Simulation summary

β-Si3N4(0001) terminated with 6.0 NH2 and 6.0 NH groups per nm², reaction N-H* + Ta(NMe2)5 → N-Ta(NMe2)4* + HNMe2 (first ligand exchange), periodic surface cell, 1.50 nm² by r2SCAN+rVV10 → Bader net atomic charge on the reacting H atom, transition state 0.48 e, Bader net atomic charge on the reacting Ta atom, transition state 2.69 e